DFT results

Compound & Symmetry & System & Method & Calculated band gap [eV] \\
\hline
Br6MgSn & R-3, rhombohedral & +3% biaxial strain in the (0001) plane & HSE & 2.22 \\